Simulation summary

With WC, we obtain for Hf2VCo in P4/mmm a density of states within about 0.2 eV of the Fermi level of 1.122 states/eV per atom and a mean Fermi velocity of 2.962 10⁵ m/s. With rev-vdW-DF2, we obtain for Au$_2$ClI in Amm2, no. 38 a density of states within about 0.2 eV of the Fermi level of 0.151 states/eV per atom and a mean Fermi velocity of 4.767 10⁵ m/s. With r²SCAN+rVV10, we obtain for CoMn$_2$SnO$_6$ in R3, no. 146 a density of states within about 0.2 eV of the Fermi level of 0.413 states/eV per atom, a spin polarisation near the Fermi level of 100 % and a largest spin moment on one atom of 4.195 μB. Calculations on PdIr in R$\bar{3}$m, no. 166 (-2.4% equibiaxial strain in (0001)) with r2SCAN yield a density of states within about 0.2 eV of the Fermi level of 1.258 states/eV per atom, a mean Fermi velocity of 4.002 10⁵ m/s, an energy relative to the unstrained cell of 31.62 meV/atom and a mean in-plane stress, positive in tension of -15.05 GPa.